compound, space group, method, result
Sc3In3GaN7, R3m, PET-OMAD-S (machine-learned potential), lowest optical phonon frequency at Γ (imaginary shown as negative) 63.77 cm^-1
Ta₃Cu, Pm3̄n, EAM (force field), "speed of sound (longitudinal, polycrystalline) 3.408 km s⁻¹; polycrystalline shear wave velocity 1.543 km s⁻¹; Debye temperature from elastic constants 201.8 K"